Relaxed structures from a DFT study of HCOOH adsorbed on fluorinated bixbyite In2O3(111), with 3.4 bridging F per nm²

They can include metastable forms and reference structures, such as a clean host or a free molecule. Learned potentials proposed many of the starting structures, and made any amorphous part.

A slab (CF12H2In48O68), relaxed in r2SCAN+rVV10 with the first 43 atoms held:
131
Lattice="14.3236 0 0 -7.1618 12.4046 0 0 0 26" pbc="T T F"
F 4.151 0.143 5.001
F 12.12 3.526 5
F 5.206 8.733 5
F -0.077 6.39 5.285
F 1.662 9.144 5.285
F -1.592 9.274 5.285
O 3.451 6.006 5.653
O -3.689 6.41 5.653
O 0.231 12.391 5.653
O 8.844 3.03 5.839
O 5.36 3.228 5.839
O 7.274 6.145 5.839
O 10.521 0.148 5.889
O 2.026 3.216 5.889
O 8.93 9.039 5.889
In -1.907 5.341 6.19
In 3.485 8.084 6.189
In -1.586 11.382 6.19
In 3.672 1.929 6.34
In 7.034 1.99 6.258
In 10.812 2.217 6.339
In 9.079 5.097 6.258
In 5.365 5.315 6.258
In 6.994 8.256 6.339
In -0.003 8.269 6.433
In 1.715 5.209 6.535
In -3.512 8.311 6.535
In 1.789 11.287 6.535
In 0.351 2.24 6.654
In -5.401 10.977 6.654
In 5.042 11.591 6.654
O 1.878 0.639 6.799
O 12.827 1.309 6.797
O 6.772 10.455 6.797
O -0.246 4.362 7.107
O 3.502 10.012 7.106
O -3.265 10.432 7.107
O 5.278 0.785 7.202
O 11.001 4.179 7.202
O 5.2 7.438 7.201
O -1.668 7.31 7.318
O 1.661 7.307 7.317
O -0.001 10.191 7.318
O 7.295 2.247 8.336
O 5.439 4.936 8.33
O 8.707 5.204 8.325
O 10.543 1.841 8.532
O 7.457 8.216 8.532
O 3.476 2.345 8.552
O 1.937 4.87 8.719
O -3.904 8.287 8.707
O 1.966 11.646 8.707
O 0.293 2.025 8.834
O -5.559 11.132 8.83
O 5.261 11.649 8.83
In 2.055 0.861 9.143
In 12.536 1.352 9.147
In 6.882 10.185 9.146
In 5.411 1.292 9.211
In 10.485 4.043 9.205
In 5.598 7.07 9.19
In -0.01 4.151 9.329
In -3.573 10.325 9.309
In 3.574 10.335 9.308
In 7.147 4.135 9.368
In 8.748 1.204 9.464
In 3.812 4.216 9.501
In 1.772 6.918 9.473
In 8.911 6.976 9.46
In -2.053 7.386 9.484
In 0.271 10.49 9.471
O -0.291 6.251 9.822
O 1.898 9.026 9.781
O -1.6 9.538 9.787
O -1.937 3.387 9.919
O 5.188 9.04 9.931
O -3.264 12.368 9.924
O 6.868 0.05 10.13
O 10.827 5.924 10.109
O 3.795 6.428 10.075
O 5.556 3.061 10.393
O 8.871 3.325 10.38
O 6.999 6.031 10.384
O 1.656 0.946 11.286
O 12.64 0.949 11.289
O 7.176 10.479 11.286
O 9.109 0.848 11.467
O 0.244 3.926 11.516
O 9.032 7.475 11.465
O -3.882 10.208 11.513
O 3.622 10.667 11.505
O 3.292 4.155 11.564
O 1.581 6.94 11.769
O -1.887 7.614 11.78
O 0.382 10.201 11.82
In 2.112 9.081 11.966
In -1.755 9.665 11.979
In -1.72 3.059 12.085
In -0.317 6.055 12.07
In 5.382 9.432 12.095
In -3.651 12.328 12.086
In 3.626 6.15 12.21
In 7.149 12.395 12.156
In 7.325 0.004 12.322
In 10.658 6.333 12.307
In 10.83 0.182 12.434
In 1.866 2.86 12.413
In 8.755 9.296 12.444
In 8.956 2.955 12.461
In 5.236 3.174 12.478
In 7.313 6.296 12.458
O -2.046 5.033 12.726
O 3.82 8.174 12.768
O -1.77 11.602 12.756
O 7.045 2.119 12.877
O 8.967 5.048 12.881
O 5.487 5.256 12.876
O 3.676 1.826 12.96
O 10.883 2.245 13.008
O 6.93 8.314 13.006
F 0.026 1.839 13.321
F -5.56 11.406 13.32
F 5.497 11.483 13.318
F -4.129 8.139 13.64
F 1.948 11.91 13.639
F 1.833 4.372 13.903
O -0.157 6.898 14.164
H 0.958 4.869 14.896
C -0.148 6.406 15.296
O 0.402 5.301 15.653
H -0.638 6.932 16.123

A slab (CF12H2In48O68), relaxed in r2SCAN+rVV10 with the first 43 atoms held:
131
Lattice="14.3236 0 0 -7.1618 12.4046 0 0 0 26" pbc="T T F"
F 4.151 0.143 5.001
F 12.12 3.526 5
F 5.206 8.733 5
F -0.077 6.39 5.285
F 1.662 9.144 5.285
F -1.592 9.274 5.285
O 3.451 6.006 5.653
O -3.689 6.41 5.653
O 0.231 12.391 5.653
O 8.844 3.03 5.839
O 5.36 3.228 5.839
O 7.274 6.145 5.839
O 10.521 0.148 5.889
O 2.026 3.216 5.889
O 8.93 9.039 5.889
In -1.907 5.341 6.19
In 3.485 8.084 6.189
In -1.586 11.382 6.19
In 3.672 1.929 6.34
In 7.034 1.99 6.258
In 10.812 2.217 6.339
In 9.079 5.097 6.258
In 5.365 5.315 6.258
In 6.994 8.256 6.339
In -0.003 8.269 6.433
In 1.715 5.209 6.535
In -3.512 8.311 6.535
In 1.789 11.287 6.535
In 0.351 2.24 6.654
In -5.401 10.977 6.654
In 5.042 11.591 6.654
O 1.878 0.639 6.799
O 12.827 1.309 6.797
O 6.772 10.455 6.797
O -0.246 4.362 7.107
O 3.502 10.012 7.106
O -3.265 10.432 7.107
O 5.278 0.785 7.202
O 11.001 4.179 7.202
O 5.2 7.438 7.201
O -1.668 7.31 7.318
O 1.661 7.307 7.317
O -0.001 10.191 7.318
O 7.314 2.269 8.334
O 5.487 4.968 8.345
O 8.732 5.241 8.364
O 10.537 1.847 8.528
O 3.491 2.354 8.525
O 7.459 8.203 8.575
O 1.943 4.876 8.693
O -3.917 8.273 8.731
O 1.959 11.64 8.697
O 0.293 2.015 8.817
O -5.56 11.139 8.817
O 5.247 11.652 8.821
In 2.068 0.873 9.138
In 12.534 1.352 9.13
In 6.878 10.19 9.14
In 5.417 1.299 9.209
In 10.489 4.046 9.205
In 5.593 7.068 9.221
In 0.005 4.131 9.295
In -3.586 10.332 9.308
In 3.561 10.332 9.293
In 8.744 1.194 9.443
In 7.179 4.158 9.407
In 3.836 4.229 9.454
In 1.79 6.921 9.458
In -2.045 7.399 9.462
In 0.259 10.481 9.47
In 8.904 6.998 9.594
O -0.295 6.245 9.785
O 1.88 9.026 9.781
O -1.609 9.516 9.798
O -1.934 3.388 9.913
O 5.169 9.051 9.906
O -3.259 12.379 9.921
O 6.87 0.041 10.115
O 10.861 5.927 10.137
O 3.773 6.427 10.107
O 5.611 3.052 10.384
O 8.898 3.338 10.422
O 7.027 6.06 10.484
O 12.645 0.942 11.259
O 1.665 0.989 11.261
O 7.166 10.521 11.255
O 9.125 0.79 11.437
O 0.284 3.889 11.447
O 3.316 4.072 11.44
O -3.91 10.212 11.47
O 3.593 10.664 11.491
O 9.102 7.424 11.672
O 1.5 6.968 11.787
O 0.351 10.195 11.825
O -1.834 7.613 11.881
In -0.278 5.971 11.972
In 2.084 9.082 11.969
In -1.81 9.68 11.988
In 0.001 0.021 12.123
In -1.679 3.002 12.077
In 5.31 9.447 12.064
In -3.685 12.343 12.094
In 3.472 6.046 12.302
In -3.517 6.282 12.28
In 0.14 12.37 12.312
In 10.852 0.145 12.444
In 8.97 2.757 12.444
In 1.9 2.909 12.412
In 5.224 3.161 12.459
In 8.693 9.363 12.461
In 7.141 6.38 12.605
O -1.915 4.974 12.725
O 3.762 8.135 12.729
O -1.805 11.612 12.744
O 7.031 2.061 12.867
O 5.373 5.226 12.863
O 3.662 1.837 12.999
O 10.921 2.183 13.022
O 9.155 4.82 12.975
O 6.84 8.421 12.952
F 0.022 1.895 13.294
F -5.556 11.531 13.283
F 5.489 11.513 13.299
F 2.058 4.768 13.576
F 1.933 11.918 13.629
F -4.355 8.866 13.987
C 9.061 5.347 14.317
O 10.205 6.301 14.38
O 7.915 5.949 14.505
H 9.868 7.215 14.55
H 9.311 4.568 15.048

A slab (CF12H2In48O68), relaxed in r2SCAN+rVV10 with the first 43 atoms held:
131
Lattice="14.3236 0 0 -7.1618 12.4046 0 0 0 26" pbc="T T F"
F 4.151 0.143 5.001
F 12.12 3.526 5
F 5.206 8.733 5
F -0.077 6.39 5.285
F 1.662 9.144 5.285
F -1.592 9.274 5.285
O 3.451 6.006 5.653
O -3.689 6.41 5.653
O 0.231 12.391 5.653
O 8.844 3.03 5.839
O 5.36 3.228 5.839
O 7.274 6.145 5.839
O 10.521 0.148 5.889
O 2.026 3.216 5.889
O 8.93 9.039 5.889
In -1.907 5.341 6.19
In 3.485 8.084 6.189
In -1.586 11.382 6.19
In 3.672 1.929 6.34
In 7.034 1.99 6.258
In 10.812 2.217 6.339
In 9.079 5.097 6.258
In 5.365 5.315 6.258
In 6.994 8.256 6.339
In -0.003 8.269 6.433
In 1.715 5.209 6.535
In -3.512 8.311 6.535
In 1.789 11.287 6.535
In 0.351 2.24 6.654
In -5.401 10.977 6.654
In 5.042 11.591 6.654
O 1.878 0.639 6.799
O 12.827 1.309 6.797
O 6.772 10.455 6.797
O -0.246 4.362 7.107
O 3.502 10.012 7.106
O -3.265 10.432 7.107
O 5.278 0.785 7.202
O 11.001 4.179 7.202
O 5.2 7.438 7.201
O -1.668 7.31 7.318
O 1.661 7.307 7.317
O -0.001 10.191 7.318
O 7.316 2.248 8.326
O 5.453 4.949 8.327
O 8.72 5.213 8.329
O 10.555 1.846 8.532
O 3.48 2.338 8.53
O 7.441 8.22 8.538
O 1.934 4.873 8.705
O -3.915 8.289 8.705
O 1.974 11.639 8.712
O 0.293 2.022 8.833
O -5.564 11.137 8.832
O 5.255 11.646 8.838
In 2.061 0.867 9.148
In 5.419 1.288 9.206
In 12.537 1.353 9.152
In 10.497 4.054 9.209
In 5.564 7.071 9.211
In 6.877 10.184 9.158
In 0.001 4.14 9.313
In -3.583 10.332 9.31
In 3.572 10.332 9.326
In 7.162 4.135 9.367
In 8.762 1.205 9.461
In 3.826 4.212 9.45
In 1.783 6.921 9.468
In 8.897 6.984 9.466
In -2.062 7.399 9.471
In 0.271 10.491 9.472
O -0.293 6.253 9.79
O 1.896 9.021 9.796
O -1.608 9.534 9.782
O -1.925 3.4 9.93
O -3.262 12.372 9.929
O 5.177 9.042 9.954
O 6.879 0.056 10.117
O 10.843 5.936 10.127
O 3.761 6.418 10.12
O 5.601 3.042 10.374
O 8.889 3.327 10.379
O 6.994 6.034 10.379
O 1.667 0.972 11.289
O 12.65 0.963 11.29
O 7.174 10.478 11.296
O 3.328 4.057 11.447
O 9.139 0.838 11.458
O 0.258 3.936 11.517
O 9.025 7.478 11.467
O -3.887 10.212 11.51
O 3.611 10.636 11.567
O 1.497 6.969 11.829
O -1.868 7.631 11.825
O 0.363 10.23 11.796
In -0.35 6.036 11.975
In 2.076 9.078 11.989
In -1.767 9.696 11.969
In 0.005 0.007 12.149
In -1.705 3.06 12.097
In 5.374 9.415 12.129
In -3.666 12.348 12.099
In 7.321 0.021 12.305
In 3.511 6.011 12.297
In 10.647 6.347 12.322
In 1.897 2.917 12.441
In 8.747 9.298 12.444
In 10.845 0.18 12.46
In 8.967 2.954 12.459
In 5.243 3.152 12.455
In 7.281 6.281 12.46
O -2.021 5.056 12.747
O -1.782 11.63 12.749
O 3.828 8.075 12.754
O 7.059 2.116 12.867
O 8.964 5.051 12.873
O 5.47 5.22 12.867
O 3.668 1.839 13.009
O 10.896 2.254 13.014
O 6.928 8.305 13.013
F 0.06 1.891 13.318
F -5.541 11.422 13.313
F 5.532 11.537 13.294
F 2.198 4.745 13.634
F -4.13 8.143 13.637
F 1.899 11.979 13.658
H 3.069 8.511 14.084
O 2.252 8.973 14.499
C 2.717 10.028 15.213
O 3.876 10.332 15.25
H 1.906 10.534 15.746

A slab (CF12H2In48O68), relaxed in r2SCAN+rVV10 with the first 43 atoms held:
131
Lattice="14.3236 0 0 -7.1618 12.4046 0 0 0 26" pbc="T T F"
F 4.151 0.143 5.001
F 12.12 3.526 5
F 5.206 8.733 5
F -0.077 6.39 5.285
F 1.662 9.144 5.285
F -1.592 9.274 5.285
O 3.451 6.006 5.653
O -3.689 6.41 5.653
O 0.231 12.391 5.653
O 8.844 3.03 5.839
O 5.36 3.228 5.839
O 7.274 6.145 5.839
O 10.521 0.148 5.889
O 2.026 3.216 5.889
O 8.93 9.039 5.889
In -1.907 5.341 6.19
In 3.485 8.084 6.189
In -1.586 11.382 6.19
In 3.672 1.929 6.34
In 7.034 1.99 6.258
In 10.812 2.217 6.339
In 9.079 5.097 6.258
In 5.365 5.315 6.258
In 6.994 8.256 6.339
In -0.003 8.269 6.433
In 1.715 5.209 6.535
In -3.512 8.311 6.535
In 1.789 11.287 6.535
In 0.351 2.24 6.654
In -5.401 10.977 6.654
In 5.042 11.591 6.654
O 1.878 0.639 6.799
O 12.827 1.309 6.797
O 6.772 10.455 6.797
O -0.246 4.362 7.107
O 3.502 10.012 7.106
O -3.265 10.432 7.107
O 5.278 0.785 7.202
O 11.001 4.179 7.202
O 5.2 7.438 7.201
O -1.668 7.31 7.318
O 1.661 7.307 7.317
O -0.001 10.191 7.318
O 7.312 2.253 8.323
O 5.445 4.939 8.321
O 8.705 5.199 8.319
O 10.556 1.847 8.539
O 3.474 2.337 8.534
O 7.439 8.221 8.518
O 1.924 4.875 8.713
O -3.908 8.284 8.709
O 1.973 11.649 8.703
O 0.292 2.042 8.847
O -5.551 11.13 8.843
O 5.265 11.649 8.826
In 12.544 1.348 9.128
In 6.884 10.184 9.148
In 2.058 0.865 9.158
In 5.414 1.286 9.207
In 10.478 4.034 9.199
In 5.562 7.066 9.202
In -0.009 4.17 9.328
In 3.575 10.338 9.304
In 7.147 4.129 9.364
In 8.882 6.981 9.422
In -3.557 10.319 9.352
In 8.749 1.199 9.46
In 3.82 4.215 9.457
In 1.791 6.928 9.474
In -2.066 7.39 9.482
In 0.266 10.489 9.485
O -0.299 6.25 9.827
O 1.914 9.031 9.765
O -1.598 9.523 9.843
O -1.929 3.398 9.946
O 5.189 9.042 9.929
O -3.269 12.372 9.935
O 6.886 0.07 10.11
O 10.802 5.902 10.123
O 3.78 6.41 10.111
O 5.585 3.042 10.38
O 8.874 3.325 10.374
O 6.987 6.025 10.37
O 12.658 0.922 11.268
O 1.657 0.988 11.309
O 7.163 10.48 11.294
O 8.953 7.543 11.404
O 9.133 0.865 11.47
O 3.304 4.081 11.451
O 3.644 10.669 11.509
O 0.185 4.011 11.609
O -3.861 10.209 11.574
O 1.554 6.992 11.746
O -1.975 7.535 11.729
O 0.42 10.25 11.76
In 2.124 9.098 11.961
In -1.672 2.961 12.05
In -0.318 6.14 12.069
In 5.363 9.402 12.096
In -1.699 9.628 12.108
In -3.629 12.352 12.102
In 10.537 6.418 12.24
In -7.154 12.393 12.162
In 7.336 0.02 12.311
In 3.504 6.06 12.305
In 10.835 0.173 12.447
In 8.962 2.965 12.445
In 7.242 6.305 12.447
In 8.728 9.329 12.447
In 1.89 2.943 12.451
In 5.234 3.165 12.459
O -1.748 11.653 12.715
O 3.803 8.14 12.755
O 7.062 2.138 12.874
O -2.167 4.981 12.856
O 8.946 5.081 12.851
O 5.45 5.238 12.869
O 3.659 1.852 13.013
O 10.915 2.267 12.997
O 6.916 8.32 13.03
F 0.015 1.892 13.319
F -5.588 11.418 13.348
F 5.502 11.539 13.333
F 2.197 4.755 13.641
F -4.201 8.081 13.643
F 1.976 11.931 13.648
H -2.095 4.971 13.821
O -0.944 8.937 14.068
O -0.407 6.734 14.162
C -0.679 7.866 14.656
H -0.662 7.907 15.757
